Within LDA, hexagonal Ti2WC2Si [No. 187] is found to have an E_f of -0.7 eV atom⁻¹. rhombohedral Al5P3Sb2 [No. 160] was studied in PBEsol, where its E_f equals -0.3 eV atom⁻¹. Within r2SCAN, rhombohedral InAl5N4Sb2 [No. 146] is found to have an E_f of -0.6 eV atom⁻¹. CaZnIn5 [P4/mmm] was studied in AM05, where its E_f equals -0.2 eV atom⁻¹. Within AM05+SOC, tetragonal CsRb2TaPo4 [No. 121] (remark: doubtful: it includes the strain energy of another functional's geometry) is found to have an E_f of -0.4 eV atom⁻¹. Ga4S4TeSe [Imm2] was studied in PBEsol, where its E_f equals -0.6 eV atom⁻¹. tetragonal RhGe2 [No. 140] was studied in LDA, where its E_f equals -0.4 eV atom⁻¹. monoclinic WNi3Pt [No. 8] was studied in PET-OMat-S (machine-learned potential), where its E_f equals -0.2 eV atom⁻¹. WNbC2 [P31m] was studied in PBEsol, where its E_f equals -0.1 eV atom⁻¹. Within optB86b-vdW, tetragonal TaZnAl [No. 129] is found to have an E_f of -0.1 eV atom⁻¹. Within HSE06, trigonal Mg3CdZn2O6 [No. 156] (remark: doubtful: it includes the strain energy of another functional's geometry) is found to have an E_f of -2.0 eV atom⁻¹. tetragonal V2Ga [No. 139] was studied in PBEsol, where its E_f equals -0.2 eV atom⁻¹. Within r2SCAN+rVV10, Sc3Ru2Ir [P4/mmm] is found to have an E_f of -0.8 eV atom⁻¹. Within vdW-DF-cx, tetragonal BaLaNb2O6 [No. 123] (remark: doubtful: it includes the strain energy of another functional's geometry) is found to have an E_f of -3.1 eV atom⁻¹. Within r2SCAN, orthorhombic HfIrCu [No. 63] is found to have an E_f of -0.7 eV atom⁻¹. Within PBEsol, tetragonal YAl2Ga2 [No. 139] is found to have an E_f of -0.3 eV atom⁻¹.